Calculated properties

Within DFT (PBEsol), Ir<sub>7</sub>CoMn<sub>4</sub> [C2] (remark: not the ground state; doubtful) is found to have a calculated VBM–CBM gap of 0.00 eV.
Within revPBE0, GaLiNaSbS<sub>4</sub> [P2/m] is found to have a calculated VBM–CBM gap of 1.64 eV.
lithium barium orthosilicate (Li<sub>2</sub>BaSiO<sub>4</sub>) [I-42m] (+1% equibiaxial strain in (100)) was studied in evGW@r2SCAN, where its calculated VBM–CBM gap equals 7.76 eV.
lanthanum disilicate (La<sub>2</sub>Si<sub>2</sub>O<sub>7</sub>) [C2/m] (at the lattice parameters of Gd<sub>2</sub>Si<sub>2</sub>O<sub>7</sub>) was studied in r2SCAN meta-GGA, where its calculated VBM–CBM gap equals 5.38 eV.
Cs<sub>3</sub>TeO<sub>3</sub>F<sub>3</sub> [R3] was studied in HSE06 hybrid DFT, where its calculated VBM–CBM gap equals 4.71 eV.
C<sub>5</sub>H<sub>10</sub>F<sub>6</sub>N<sub>2</sub>O<sub>4</sub>Se<sub>2</sub> [P2<sub>1</sub>/c] (at the lattice parameters of C<sub>5</sub>H<sub>10</sub>F<sub>6</sub>N<sub>2</sub>O<sub>4</sub>S<sub>2</sub>) was studied in HSE06+D3(BJ), where its calculated VBM–CBM gap equals 5.58 eV.
Within rMGGAC, PbAg<sub>2</sub>SiO<sub>4</sub> [I-4] (under 12 GPa) is found to have a calculated VBM–CBM gap of 1.71 eV.
GaAlZn<sub>8</sub>Ti<sub>10</sub> [I4/mmm] was studied in HSE06 hybrid DFT, where its calculated VBM–CBM gap equals 0.00 eV.
In<sub>5</sub>Ag<sub>8</sub>Ni [Amm2] (under 10 GPa) was studied in DFT (PBEsol), where its calculated VBM–CBM gap equals 0.00 eV.
HfTiPt2Cu2In2 [I-4] was studied in BEEF-vdW, where its calculated VBM–CBM gap equals 0.00 eV.
Within HSE06+D3, C2H9N4O4As [Cc] is found to have a calculated VBM–CBM gap of 6.52 eV.
Within rVV10, AsOF [Cc] (+1% equibiaxial strain in (100)) is found to have a calculated VBM–CBM gap of 3.84 eV.
Within B3PW91, AlGa<sub>2</sub>B<sub>2</sub>As<sub>5</sub> [Cm] is found to have a calculated VBM–CBM gap of 1.64 eV.
Within LC-ωPBE, barium borophosphate (BaBPO<sub>5</sub>) [P3<sub>2</sub>21] is found to have a calculated VBM–CBM gap of 13.24 eV.
Within N12-SX, trigonal BaSi2 [P-3m1] is found to have a calculated VBM–CBM gap of 0.00 eV. As measured, BaSi2 (phase not stated) has a band gap of 1.3 eV (indirect, approximate).
C<sub>4</sub>H<sub>8</sub>N<sub>10</sub>O<sub>8</sub> [P-1] (under 3 GPa) was studied in DD-RSH-CAM, where its calculated VBM–CBM gap equals 5.23 eV.
C28H24N2O4Te4 [P-1] was studied in r2SCAN+D3(BJ), where its calculated VBM–CBM gap equals 1.00 eV.
Within WC, potassium oxopentachloromolybdate(V) (K<sub>2</sub>MoOCl<sub>5</sub>) [I4mm] is found to have a calculated VBM–CBM gap of 0.54 eV.
Within DFT-LDA, InTe<sub>2</sub> [Cmcm] is found to have a calculated VBM–CBM gap of 0.00 eV.
Within B3PW91, Cu<sub>2</sub>BeGeS<sub>4</sub> [Fmm2] is found to have a calculated VBM–CBM gap of 2.02 eV.
WNb<sub>11</sub> [Immm] was studied in HSE06 hybrid DFT, where its calculated VBM–CBM gap equals 0.00 eV.
Within HSE06 hybrid DFT, HfZrMo4O16 [C2/m] (+1% uniaxial strain along [100]) is found to have a calculated VBM–CBM gap of 4.23 eV.
Cd4Hg2SeSTe4 [C222, No. 21] was studied in r2SCAN meta-GGA, where its calculated VBM–CBM gap equals 0.36 eV.
PtReS<sub>3</sub>Se [P3m1] (at the lattice parameters of TaPtS<sub>3</sub>Se) was studied in DFT-LDA, where its calculated VBM–CBM gap equals 0.00 eV.
Within HSE06 hybrid DFT, TlKCl<sub>4</sub> [I4<sub>1</sub>/a] (+3% equibiaxial strain in (100)) is found to have a calculated VBM–CBM gap of 3.82 eV.
Within DFT (PBEsol), AgAsSeS [R3m] is found to have a calculated VBM–CBM gap of 0.00 eV.
Within DFT-LDA, MnCuIn<sub>2</sub>S<sub>4</sub> [Pmm2] is found to have a calculated VBM–CBM gap of 0.00 eV.
ZrHf<sub>3</sub>Se<sub>3</sub>Te<sub>5</sub> [P3m1] (under 3 GPa) was studied in optPBE-vdW, where its calculated VBM–CBM gap equals 0.00 eV.
AlCuSiTe<sub>4</sub> [I-4] (-1% equibiaxial strain in (001)) was studied in M06-HF, where its calculated VBM–CBM gap equals 6.17 eV.
GaZnV [P6<sub>3</sub>/mmc] was studied in PBEsol+SOC, where its calculated VBM–CBM gap equals 0.00 eV.
Within vdW-DF2, N<sub>2</sub>Te<sub>3</sub>O<sub>2</sub> [C2/c] is found to have a calculated VBM–CBM gap of 0.00 eV.
Within DFT-LDA, CdGeTe<sub>2</sub> [P4/mmm] is found to have a calculated VBM–CBM gap of 0.00 eV.